Relaxed structures from a DFT study of these cases:
- an O vacancy with added N near the interface of HfO2 on GaN(0001)
- an O vacancy near the interface of HfO2 on GaN(0001)

They can include metastable forms and reference structures, such as a clean host or a free molecule. Learned potentials proposed many of the starting structures, and made any amorphous part.

A periodic cell (Ga75H4Hf36N76O72, charge +3, net moment 2 μB), relaxed in r2SCAN:
263
Lattice="11.4785 0 0 -0.4415 11.47 0 0.3635 -0.1144 23.3649" pbc="T T T"
N 6.691 0.401 0.087
N 8.929 2.584 0.076
N 5.755 3.322 0.083
N 2.547 3.946 0.11
N 10.964 4.706 0.146
N 4.889 6.329 0.066
N 1.795 6.997 0.081
N 10.211 7.862 0.106
N 0.976 10.229 0.102
N 0.54 1.555 0.185
N 6.96 8.607 0.195
N 4.143 9.308 0.198
N 7.996 5.607 0.27
N 9.301 10.905 0.332
N 3.654 0.939 0.386
Ga 4.351 4.525 0.721
Ga 0.533 8.406 0.7
Ga 8.772 9.067 0.74
Ga 8.456 0.825 0.784
Ga 10.721 2.893 0.832
Ga 7.517 3.766 0.792
Ga 1.247 5.244 0.793
Ga 9.818 6.088 0.831
Ga 5.821 10.063 0.832
Ga 2.775 10.563 0.778
Ga 5.372 1.589 0.907
Ga 2.227 2.172 0.891
Ga 6.617 6.835 0.938
Ga 3.515 7.553 0.854
Ga -0.368 11.354 0.995
N 4.443 4.558 2.712
N 0.508 8.376 2.698
N 8.87 9.122 2.729
N 8.463 0.752 2.752
N 5.376 1.525 2.826
N 2.265 2.239 2.828
N 10.675 2.99 2.793
N 7.57 3.802 2.757
N 1.356 5.305 2.753
N 9.774 6.09 2.781
N 6.658 6.842 2.842
N 3.573 7.596 2.784
N 5.82 9.962 2.787
N 2.726 10.645 2.762
N -0.38 11.397 2.886
Ga 6.712 0.255 3.439
Ga 3.608 0.959 3.417
Ga 8.899 2.522 3.418
Ga 5.796 3.321 3.408
Ga 2.696 4.043 3.401
Ga 11.085 4.791 3.418
Ga 8.017 5.577 3.432
Ga 4.886 6.316 3.429
Ga 1.796 7.09 3.398
Ga 10.22 7.883 3.388
Ga 7.123 8.649 3.421
Ga 4.058 9.392 3.4
Ga 0.981 10.12 3.43
Ga 9.302 10.901 3.419
Ga 0.504 1.732 3.47
N 6.715 0.237 5.379
N 3.622 0.985 5.364
N 0.51 1.758 5.409
N 8.91 2.529 5.379
N 5.818 3.311 5.358
N 2.722 4.066 5.358
N 11.101 4.821 5.381
N 8.022 5.596 5.38
N 4.921 6.352 5.375
N 1.825 7.113 5.358
N 10.224 7.889 5.357
N 7.14 8.647 5.376
N 4.061 9.398 5.358
N 0.966 10.154 5.38
N 9.333 10.926 5.368
Ga 8.475 0.741 6.023
Ga 5.391 1.516 5.989
Ga 2.295 2.271 5.978
Ga 10.67 3.044 6.038
Ga 7.586 3.813 6.004
Ga 4.489 4.572 6.006
Ga 1.391 5.334 6.007
Ga 9.785 6.112 6.019
Ga 6.689 6.87 6.021
Ga 3.591 7.628 6.005
Ga 0.502 8.379 6.024
Ga 8.902 9.156 6.036
Ga 5.819 9.925 6.014
Ga 2.736 10.673 5.999
Ga 11.101 11.43 6.002
N 5.428 1.513 7.934
N 2.324 2.282 7.917
N 2.746 10.687 7.945
N 11.557 -0.021 7.953
N 8.497 0.739 7.971
N 10.698 3.057 8.016
N 7.613 3.822 7.951
N 4.524 4.579 7.953
N 1.412 5.346 7.972
N 9.791 6.125 7.986
N 6.702 6.883 7.984
N 3.602 7.637 7.966
N 0.508 8.388 7.981
N 8.917 9.18 7.995
N 5.831 9.929 7.965
Ga 3.659 1.01 8.538
Ga 2.757 4.06 8.547
Ga 6.739 0.231 8.614
Ga 0.582 1.745 8.555
Ga 8.902 2.521 8.582
Ga 5.857 3.293 8.571
Ga 11.123 4.875 8.617
Ga 8.027 5.601 8.618
Ga 4.93 6.369 8.605
Ga 1.844 7.133 8.616
Ga 7.156 8.673 8.64
Ga 4.073 9.418 8.599
Ga 0.972 10.185 8.565
Ga 10.218 7.905 8.661
Ga 9.372 10.954 8.671
N 3.698 1.029 10.464
N 0.642 1.757 10.516
N 8.915 2.52 10.546
N 5.896 3.293 10.514
N 2.799 4.064 10.489
N 0.985 10.206 10.5
N 6.775 0.232 10.566
N 11.137 4.892 10.631
N 8.013 5.607 10.582
N 4.907 6.381 10.575
N 1.826 7.139 10.605
N 10.212 7.925 10.63
N 7.154 8.698 10.592
N 4.071 9.435 10.557
N 9.401 10.988 10.648
Ga 10.743 3.033 10.904
Ga 2.423 2.289 11.116
Ga 4.566 4.55 11.108
Ga 1.493 5.302 11.13
Ga 6.694 6.925 11.148
Ga 0.501 8.474 11.141
Ga 2.751 10.741 11.081
Ga 11.629 -0.008 11.226
Ga 5.452 1.516 11.151
Ga 7.628 3.809 11.188
Ga 3.591 7.682 11.203
Ga 5.816 9.965 11.24
Ga 8.494 0.754 11.293
Ga 9.74 6.159 11.298
Ga 8.899 9.207 11.366
N 10.503 2.698 12.765
O 4.826 4.244 12.949
H 8.798 9.351 12.922
O 2.593 11.035 12.877
O 5.455 1.317 12.955
O 2.585 2.435 13.021
O 2.044 5.292 12.971
O 6.398 6.957 12.994
O 0.652 8.654 13.029
O 0.442 0.07 13.091
O 7.706 3.817 13.119
O 9.295 6.356 13.091
O 3.384 7.918 13.098
O 5.708 9.95 13.119
O 8.338 0.807 13.238
O 10.727 3.772 13.549
Hf 1.535 7.071 13.912
Hf 0.779 1.872 13.972
Hf 4.018 0.852 14.14
Hf 6.385 5.167 14.064
Hf 5.136 8.083 14.19
Hf 8.982 2.655 14.295
Hf 3.329 4.354 14.303
Hf 1.321 10.222 14.353
Hf 6.923 11.032 14.511
O 4.648 6.078 14.621
O 11.427 6.101 14.815
Hf 9.405 6.281 14.988
O 6.835 8.995 15.005
O 1.98 0.82 15.135
O 10.61 1.671 15.23
O 1.543 3.379 15.233
O 3.205 10.489 15.182
O 4.052 2.556 15.448
O 5.739 0.43 15.502
O 2.395 5.911 15.487
O 7.418 6.314 15.537
O 1.524 8.314 15.508
O 9.349 4.289 15.679
O 6.133 4.115 15.771
O -0.112 10.233 15.8
O 7.949 1.992 15.933
O 8.521 10.753 15.883
O 9.676 7.962 16.208
O 4.355 8.439 16.155
Hf 0.702 4.899 16.298
Hf 10.654 0.225 16.661
Hf 5.96 2.251 16.715
Hf 7.835 8.889 16.709
Hf 4.284 10.513 16.898
Hf 2.551 2.221 16.994
Hf 3.049 7.213 16.957
Hf -0.022 8.645 17.137
O 6.258 10.102 17.231
O 4.619 5.845 17.266
O 2.314 4.315 17.437
Hf 6.643 5.427 17.399
O 0.777 1.398 17.474
Hf 9.053 3.257 17.506
O 0.377 6.53 17.55
O 3.467 0.512 17.701
O 11.139 3.926 17.719
O 7.148 3.414 17.945
O 1.93 8.84 17.907
O 7.109 7.389 17.978
O 9.808 1.426 18.144
O 4.395 2.874 18.081
O 8.837 5.363 18.125
O 10.618 10.203 18.197
O 5.922 0.798 18.271
O 8.179 9.634 18.728
Hf 3.778 4.775 18.8
O 4.378 9.78 18.84
Hf 10.611 5.596 19.047
O 3.029 6.751 19.018
Hf 11.549 2.297 19.202
O 10.103 7.585 19.249
Hf 6.33 10.585 19.238
O 5.802 5.056 19.317
O 2.201 2.622 19.357
Hf 4.206 1.213 19.627
O 9.938 3.575 19.697
Hf 2.79 8.978 19.715
Hf 7.946 7.677 19.796
Hf 9.611 10.591 19.954
O 11.414 0.637 20.316
O 2.327 10.793 20.339
O 8.279 0.25 20.438
O 1.26 5.107 20.468
O 6.411 8.907 20.456
O 5.466 2.579 20.657
O 5.628 0.117 20.75
O 1.211 7.891 20.764
O 3.789 4.748 20.954
O 10.037 5.853 21.093
O 3.907 7.909 21.129
O 8.974 8.913 21.097
Hf 6.087 4.472 21.189
O 6.977 6.476 21.183
O 11.15 9.921 21.211
O 11.678 2.909 21.307
O 7.842 3.461 21.296
Hf 2.495 6.453 21.32
Hf 10.735 7.921 21.343
O 2.918 1.512 21.424
Hf 2.139 3.359 21.429
Hf 6.993 1.398 21.528
Hf 1.427 -0.02 21.652
Hf 9.927 3.867 21.727
Hf 5.715 7.989 22.072
H 8.252 5.733 22.644
H 3.992 0.926 22.733
H 9.761 10.779 22.685

A periodic cell (Ga75H4Hf36N76O72, charge +2, net moment 1 μB), relaxed in r2SCAN:
263
Lattice="11.4785 0 0 -0.4415 11.47 0 0.3635 -0.1144 23.3649" pbc="T T T"
N 6.691 0.408 0.091
N 8.928 2.588 0.069
N 5.757 3.336 0.074
N 2.545 3.959 0.102
N 10.96 4.713 0.135
N 4.885 6.345 0.074
N 1.797 7.006 0.091
N 10.215 7.865 0.097
N 0.975 10.236 0.099
N 0.544 1.565 0.175
N 6.965 8.618 0.199
N 4.141 9.319 0.203
N 7.994 5.616 0.271
N 9.304 10.913 0.329
N 3.653 0.951 0.388
Ga 4.351 4.536 0.725
Ga 0.533 8.415 0.706
Ga 8.777 9.073 0.74
Ga 8.457 0.83 0.79
Ga 10.72 2.897 0.829
Ga 7.52 3.773 0.794
Ga 1.243 5.25 0.798
Ga 9.817 6.092 0.834
Ga 5.818 10.067 0.848
Ga 2.775 10.573 0.782
Ga 5.372 1.599 0.907
Ga 2.225 2.18 0.896
Ga 6.62 6.843 0.948
Ga 3.514 7.568 0.874
Ga -0.364 11.367 0.996
N 4.433 4.567 2.713
N 0.501 8.387 2.7
N 8.865 9.131 2.728
N 8.455 0.759 2.754
N 5.366 1.535 2.826
N 2.255 2.251 2.83
N 10.666 2.999 2.788
N 7.562 3.81 2.756
N 1.347 5.313 2.756
N 9.767 6.098 2.78
N 6.649 6.85 2.847
N 3.564 7.607 2.798
N 5.81 9.969 2.798
N 2.715 10.656 2.766
N -0.386 11.408 2.887
Ga 6.701 0.266 3.441
Ga 3.595 0.972 3.421
Ga 8.89 2.531 3.417
Ga 5.784 3.331 3.409
Ga 2.686 4.053 3.406
Ga 11.075 4.8 3.419
Ga 8.009 5.586 3.432
Ga 4.874 6.326 3.434
Ga 1.784 7.1 3.402
Ga 10.212 7.893 3.387
Ga 7.115 8.661 3.422
Ga 4.044 9.407 3.409
Ga 0.969 10.133 3.436
Ga 9.296 10.91 3.419
Ga 0.493 1.743 3.472
N 6.699 0.245 5.381
N 3.601 0.996 5.372
N 0.495 1.768 5.412
N 8.896 2.536 5.379
N 5.8 3.318 5.36
N 2.706 4.07 5.366
N 11.088 4.827 5.383
N 8.008 5.603 5.38
N 4.905 6.358 5.381
N 1.81 7.121 5.362
N 10.214 7.897 5.357
N 7.129 8.654 5.379
N 4.043 9.407 5.367
N 0.95 10.165 5.39
N 9.324 10.934 5.371
Ga 11.533 -0.027 6.009
Ga 8.461 0.745 6.015
Ga 5.373 1.522 5.986
Ga 2.275 2.277 5.991
Ga 10.656 3.05 6.038
Ga 7.57 3.818 5.997
Ga 4.473 4.577 6.008
Ga 1.38 5.341 6.007
Ga 9.772 6.121 6.012
Ga 6.675 6.875 6.015
Ga 3.577 7.633 6.007
Ga 0.492 8.388 6.027
Ga 8.892 9.161 6.029
Ga 5.805 9.928 6.008
Ga 2.721 10.681 6.005
N 5.398 1.518 7.936
N 2.288 2.289 7.941
N 7.585 3.827 7.947
N 11.542 0.002 7.97
N 8.474 0.741 7.967
N 10.671 3.068 8.02
N 4.496 4.584 7.96
N 1.396 5.356 7.974
N 9.769 6.138 7.98
N 6.681 6.887 7.984
N 3.581 7.642 7.974
N 0.493 8.399 7.991
N 8.901 9.185 7.992
N 5.81 9.931 7.962
N 2.725 10.697 7.956
Ga 3.629 1.023 8.548
Ga 6.709 0.236 8.594
Ga 0.544 1.771 8.598
Ga 8.874 2.526 8.566
Ga 5.828 3.298 8.564
Ga 2.73 4.068 8.561
Ga 11.103 4.889 8.604
Ga 8.006 5.607 8.603
Ga 4.908 6.374 8.602
Ga 1.823 7.138 8.625
Ga 7.137 8.678 8.625
Ga 4.05 9.426 8.594
Ga 0.951 10.199 8.573
Ga 10.201 7.915 8.657
Ga 9.355 10.959 8.656
N 3.663 1.042 10.48
N 8.864 2.515 10.529
N 5.858 3.291 10.509
N 2.771 4.067 10.509
N 0.958 10.224 10.514
N 6.739 0.227 10.552
N 0.576 1.809 10.595
N 11.113 4.923 10.596
N 7.993 5.606 10.575
N 4.889 6.383 10.581
N 1.805 7.142 10.625
N 10.194 7.939 10.634
N 7.137 8.698 10.582
N 4.047 9.439 10.558
N 9.385 10.986 10.639
Ga 10.638 3.092 10.94
Ga 4.54 4.555 11.117
Ga 6.678 6.924 11.136
Ga 2.729 10.746 11.081
Ga 8.467 0.742 11.22
Ga 5.426 1.516 11.157
Ga 2.394 2.303 11.16
Ga 7.588 3.808 11.16
Ga 1.462 5.295 11.162
Ga 3.575 7.684 11.2
Ga 0.485 8.484 11.152
Ga 5.796 9.956 11.22
Ga 11.603 0.011 11.25
Ga 9.726 6.166 11.271
Ga 8.877 9.212 11.354
N 10.591 3.018 12.853
H 8.765 9.361 12.916
O 2.607 11.03 12.883
O 5.502 1.278 12.963
O 4.868 4.23 12.952
O 2.186 5.347 12.968
O 6.429 6.949 12.991
O 0.67 8.659 13.041
O 0.442 0.088 13.109
O 2.666 2.411 13.067
O 7.695 3.767 13.096
O 9.32 6.3 13.08
O 3.418 7.943 13.105
O 5.743 9.919 13.108
O 8.399 0.788 13.202
O 0.156 3.772 13.203
Hf 1.589 7.086 13.912
Hf 0.782 1.896 14.008
Hf 4.033 0.853 14.144
Hf 6.429 5.155 14.052
Hf 8.92 2.538 14.221
Hf 5.157 8.061 14.195
Hf 3.381 4.346 14.311
Hf 1.343 10.239 14.361
Hf 6.933 10.976 14.48
O 4.696 6.073 14.623
O 0.005 6.089 14.789
Hf 9.457 6.251 14.969
O 6.855 8.972 15.026
O 2.007 0.808 15.156
O 10.602 1.688 15.247
O 3.239 10.489 15.183
O 1.642 3.338 15.322
O 5.795 0.4 15.505
O 4.114 2.522 15.489
O 9.504 4.211 15.472
O 2.441 5.909 15.491
O 7.479 6.262 15.523
O 1.555 8.313 15.519
O 6.152 4.102 15.76
O -0.102 10.216 15.799
O 7.964 1.997 15.885
O 8.533 10.752 15.871
O 9.706 7.952 16.193
O 4.371 8.431 16.158
Hf 0.757 4.891 16.286
Hf 10.69 0.214 16.66
Hf 5.963 2.235 16.728
Hf 7.878 8.891 16.729
Hf 4.312 10.503 16.901
Hf 2.573 2.22 17.026
Hf 3.069 7.209 16.972
Hf -0.006 8.631 17.135
O 4.668 5.856 17.272
O 6.277 10.066 17.252
Hf 9.118 3.234 17.374
Hf 6.69 5.405 17.386
O 0.796 1.367 17.483
O 2.35 4.348 17.477
O 0.402 6.516 17.542
O 3.502 0.504 17.712
O 11.178 3.893 17.679
O 7.222 3.397 17.897
O 8.92 5.32 17.941
O 1.937 8.83 17.921
O 7.181 7.357 17.984
O 9.815 1.433 18.118
O 4.424 2.87 18.105
O 10.62 10.192 18.192
O 5.956 0.788 18.269
O 8.191 9.633 18.743
Hf 3.832 4.794 18.806
O 4.389 9.778 18.848
Hf 10.608 5.585 19.004
O 3.066 6.755 19.023
Hf 11.552 2.294 19.2
O 10.095 7.568 19.226
O 2.193 2.602 19.344
O 5.868 5.028 19.309
Hf 6.344 10.582 19.251
Hf 4.222 1.2 19.647
O 9.968 3.608 19.675
Hf 2.802 8.973 19.727
Hf 7.939 7.691 19.832
Hf 9.63 10.581 19.963
O 11.415 0.633 20.318
O 8.299 0.241 20.449
O 2.345 10.79 20.351
O 1.297 5.104 20.503
O 6.416 8.91 20.475
O 5.488 2.567 20.664
O 5.646 0.111 20.757
O 1.233 7.871 20.768
O 3.83 4.745 20.953
O 10.032 5.857 21.064
O 3.919 7.914 21.136
O 8.999 8.908 21.107
Hf 6.109 4.463 21.202
O 6.978 6.474 21.195
O 11.179 9.906 21.191
O 11.684 2.906 21.295
O 7.865 3.457 21.288
Hf 10.757 7.902 21.342
O 2.934 1.514 21.414
Hf 2.144 3.361 21.434
Hf 2.527 6.449 21.354
Hf 7.016 1.396 21.541
Hf 1.436 -0.023 21.662
Hf 9.943 3.874 21.721
Hf 5.711 8.001 22.11
H 8.249 5.743 22.646
H 3.992 0.938 22.736
H 9.757 10.793 22.682

A periodic cell (Ga75H4Hf36N76O72, charge +1), relaxed in r2SCAN:
263
Lattice="11.4785 0 0 -0.4415 11.47 0 0.3635 -0.1144 23.3649" pbc="T T T"
N 6.689 0.4 0.094
N 8.926 2.581 0.072
N 5.757 3.317 0.081
N 2.548 3.948 0.111
N 10.962 4.707 0.143
N 4.887 6.334 0.073
N 1.797 6.997 0.09
N 10.21 7.86 0.097
N 0.971 10.229 0.102
N 0.539 1.557 0.186
N 6.962 8.611 0.204
N 4.138 9.311 0.209
N 7.992 5.609 0.273
N 9.302 10.905 0.332
N 3.651 0.939 0.395
Ga 4.354 4.523 0.724
Ga 0.531 8.406 0.701
Ga 8.774 9.066 0.742
Ga 8.455 0.822 0.788
Ga 10.718 2.891 0.829
Ga 7.519 3.764 0.792
Ga 1.246 5.242 0.797
Ga 9.816 6.087 0.833
Ga 5.816 10.06 0.849
Ga 2.77 10.563 0.784
Ga 5.371 1.585 0.915
Ga 2.224 2.171 0.898
Ga 6.617 6.836 0.947
Ga 3.513 7.556 0.872
Ga -0.366 11.357 0.998
N 4.434 4.557 2.715
N 0.5 8.377 2.7
N 8.864 9.122 2.731
N 8.455 0.75 2.755
N 5.366 1.525 2.834
N 2.255 2.241 2.834
N 10.665 2.99 2.79
N 7.561 3.801 2.758
N 1.347 5.304 2.757
N 9.766 6.09 2.781
N 6.648 6.841 2.848
N 3.564 7.596 2.798
N 5.81 9.96 2.801
N 2.714 10.646 2.769
N -0.387 11.398 2.89
Ga 6.702 0.257 3.445
Ga 3.594 0.962 3.425
Ga 8.89 2.523 3.419
Ga 5.785 3.322 3.412
Ga 2.686 4.044 3.409
Ga 11.075 4.791 3.42
Ga 8.009 5.576 3.434
Ga 4.874 6.316 3.436
Ga 1.784 7.09 3.404
Ga 10.212 7.883 3.39
Ga 7.115 8.651 3.424
Ga 4.044 9.396 3.41
Ga 0.967 10.122 3.439
Ga 9.295 10.902 3.423
Ga 0.493 1.734 3.473
N 6.701 0.235 5.385
N 3.602 0.987 5.374
N 0.497 1.758 5.411
N 8.896 2.527 5.379
N 5.801 3.31 5.363
N 2.706 4.062 5.368
N 11.088 4.817 5.383
N 8.009 5.593 5.382
N 4.905 6.348 5.384
N 1.81 7.11 5.364
N 10.215 7.886 5.359
N 7.13 8.643 5.38
N 4.044 9.395 5.369
N 0.95 10.154 5.392
N 9.324 10.925 5.374
Ga 8.464 0.738 6.023
Ga 5.374 1.513 5.989
Ga 2.276 2.269 5.997
Ga 10.658 3.04 6.043
Ga 7.572 3.807 6.005
Ga 4.473 4.567 6.015
Ga 1.378 5.33 6.016
Ga 9.775 6.108 6.02
Ga 6.676 6.865 6.019
Ga 3.575 7.622 6.013
Ga 0.493 8.376 6.032
Ga 8.894 9.151 6.032
Ga 5.806 9.918 6.011
Ga 2.722 10.672 6.007
Ga 11.093 11.436 6.014
N 5.402 1.51 7.935
N 2.292 2.282 7.942
N 11.546 -0.006 7.97
N 8.48 0.736 7.971
N 10.675 3.055 8.014
N 7.59 3.816 7.952
N 4.496 4.574 7.965
N 1.391 5.343 7.979
N 9.772 6.123 7.985
N 6.681 6.877 7.984
N 3.577 7.63 7.977
N 0.494 8.387 7.993
N 8.904 9.175 7.993
N 5.812 9.921 7.962
N 2.728 10.688 7.955
Ga 3.633 1.015 8.55
Ga 6.714 0.228 8.595
Ga 0.546 1.767 8.612
Ga 8.888 2.522 8.588
Ga 5.83 3.289 8.572
Ga 2.728 4.061 8.574
Ga 11.1 4.864 8.63
Ga 8.008 5.597 8.61
Ga 4.908 6.365 8.609
Ga 1.819 7.121 8.641
Ga 7.14 8.668 8.627
Ga 4.05 9.415 8.594
Ga 0.952 10.19 8.574
Ga 10.203 7.901 8.663
Ga 9.36 10.95 8.66
N 6.746 0.217 10.548
N 3.676 1.031 10.477
N 8.874 2.511 10.542
N 5.857 3.284 10.514
N 2.768 4.063 10.519
N 0.963 10.213 10.509
N 0.596 1.797 10.589
N 11.101 4.894 10.607
N 7.99 5.6 10.576
N 4.889 6.377 10.582
N 1.797 7.121 10.635
N 10.196 7.925 10.636
N 7.141 8.69 10.58
N 4.049 9.426 10.552
N 9.392 10.976 10.636
Ga 10.655 3.055 11.055
Ga 4.537 4.549 11.125
Ga 6.679 6.918 11.143
Ga 2.733 10.737 11.078
Ga 8.475 0.737 11.219
Ga 5.435 1.505 11.163
Ga 2.406 2.293 11.164
Ga 7.59 3.803 11.169
Ga 1.438 5.262 11.207
Ga 3.569 7.671 11.204
Ga 0.486 8.476 11.156
Ga 5.797 9.948 11.214
Ga 11.612 0.007 11.251
Ga 9.729 6.144 11.279
Ga 8.883 9.202 11.354
N 10.55 3.036 12.925
H 8.766 9.358 12.914
O 2.622 11.03 12.873
O 5.53 1.26 12.968
O 4.865 4.247 12.958
O 2.218 5.389 12.974
O 6.413 6.962 12.994
O 0.666 8.683 13.038
O 0.453 0.098 13.097
O 2.719 2.399 13.061
O 7.648 3.785 13.098
O 9.286 6.326 13.072
O 3.421 7.969 13.1
O 5.746 9.919 13.097
O 8.403 0.793 13.189
O 0.254 3.826 13.208
Hf 0.751 1.979 13.929
Hf 1.588 7.122 13.917
Hf 4.026 0.877 14.134
Hf 6.42 5.171 14.058
Hf 8.969 2.574 14.15
Hf 5.145 8.077 14.201
Hf 3.376 4.365 14.318
Hf 1.331 10.296 14.355
Hf 6.921 11.003 14.457
O 4.678 6.093 14.632
O -0.012 6.187 14.795
Hf 9.444 6.275 14.96
O 6.837 8.998 15.03
O 1.999 0.836 15.135
O 3.243 10.518 15.18
O 10.615 1.711 15.261
O 1.658 3.349 15.308
O 5.809 0.415 15.511
O 4.13 2.532 15.483
O 9.559 4.261 15.486
O 2.409 5.914 15.501
O 7.466 6.277 15.529
O 1.567 8.346 15.523
O 6.135 4.13 15.773
O -0.123 10.225 15.788
O 7.982 2.068 15.9
O 8.514 10.781 15.869
Hf 0.699 4.884 16.229
O 9.679 7.976 16.199
O 4.355 8.443 16.169
Hf 10.691 0.244 16.639
Hf 5.988 2.254 16.717
Hf 7.866 8.923 16.727
Hf 4.307 10.522 16.897
Hf 2.569 2.224 16.984
Hf 3.046 7.215 16.97
Hf -0.018 8.642 17.111
Hf 9.103 3.234 17.342
O 4.631 5.853 17.275
O 6.263 10.081 17.269
Hf 6.67 5.42 17.393
O 0.803 1.377 17.491
O 2.301 4.338 17.469
O 0.368 6.511 17.522
O 3.49 0.509 17.711
O 11.162 3.9 17.677
O 7.213 3.421 17.916
O 1.912 8.826 17.933
O 8.896 5.331 17.953
O 7.16 7.379 17.981
O 9.821 1.445 18.12
O 4.415 2.882 18.088
O 10.614 10.192 18.189
O 5.945 0.808 18.273
O 8.178 9.652 18.748
Hf 3.782 4.78 18.794
O 4.374 9.793 18.851
Hf 10.587 5.585 18.99
O 3.042 6.758 19.031
Hf 11.557 2.312 19.191
O 10.067 7.567 19.242
O 5.835 5.05 19.308
Hf 6.329 10.603 19.258
O 2.221 2.612 19.365
Hf 4.207 1.226 19.627
O 9.974 3.615 19.688
Hf 2.792 8.979 19.723
Hf 7.928 7.714 19.82
Hf 9.627 10.6 19.951
O 11.416 0.647 20.31
O 2.324 10.791 20.349
O 8.287 0.262 20.451
O 1.303 5.095 20.494
O 6.404 8.931 20.484
O 5.48 2.586 20.657
O 5.631 0.133 20.761
O 1.217 7.877 20.776
O 3.822 4.75 20.958
O 10.047 5.854 21.077
O 3.913 7.917 21.137
O 8.987 8.928 21.107
Hf 6.095 4.481 21.182
O 6.975 6.49 21.187
O 11.166 9.917 21.192
O 11.69 2.906 21.304
O 7.857 3.474 21.294
Hf 2.516 6.451 21.338
Hf 10.739 7.908 21.333
O 2.931 1.506 21.429
Hf 2.15 3.357 21.435
Hf 7.002 1.414 21.543
Hf 1.426 -0.016 21.658
Hf 9.944 3.878 21.718
Hf 5.707 8.001 22.103
H 8.248 5.733 22.647
H 3.989 0.926 22.742
H 9.756 10.779 22.685
